First-principles data

When ordered Cd0.4Zn0.6Se(11-20) (R3m) (slab thickness = 6.1 Å) is calculated with WC, the valence band maximum below the vacuum level is 5.79 eV.

When La at the Y position (La_{Y}) in InY3O (P63/mmc) (x_La = 5.56%) is calculated with r2SCAN meta-GGA, the cell length a is 6.825 angstrom, the c is 5.585 angstrom, the average distance from the impurity site to the 2 nearest atoms is 2.595 angstrom and the ΔV/V (per-atom volumes) is 1.129 %.

When the (010) surface of Bi3AsS3 (P21/m) (8.2 Å film) is calculated with HSE06 hybrid DFT, the calculated E_g is 1.02 eV.

We ran HSE06 hybrid DFT on ordered In0.5Ga0.5BAs2 (P1) and found that its calculated widest band gap in the vicinity of the Fermi level is 0.833 eV and its calculated HOMO-LUMO energy gap ΔE_HL is 0.833 eV.

We ran HSE06 hybrid DFT on LiBiBaSSe2 (Cmcm) and found that its calculated E_g is 1.95 eV.

We ran HISS on a two-dimensional crystal of ZrCu2S3 (P21/m) (thickness of 3 layers) and found that its calculated smallest valence-to-conduction band gap at the same k-point is 1.879 eV.

When InRb2Br5 (P4/mmm) is calculated with HSE06 hybrid DFT, the formation energy per atom is -1.49 eV/atom.

We ran PET-OMAD-S (machine-learned potential) on Ga2In2La3 (C2/m) and found that its formation energy per atom is -0.57 eV/atom.

When ordered Mg0.4Cd0.6S(11-20) (R-3m) (slab thickness = 5.6 Å) is calculated with r2SCAN+D4, the vacuum work function is 4.80 eV.

We ran mBEEF on Pt at the Ta position (Pt_{Ta}) in C15 Co2Ta (Fd-3m) (1 out of 8) (remark: doubtful: it includes the strain energy of another functional's geometry) and found that its energy of substitution is -1.23 eV.

When Nb2CdO6 (Amm2) is calculated with DFT (PBEsol), the m_e* is 1.24 m0.

When Cd at the Mg position (Cd_{Mg}) in Y3Mg2Ca (P4/mmm) (1 out of 8) is calculated with DFT (PBEsol), the DOS within ~0.4 eV of E_F is 1.170 states/eV per atom.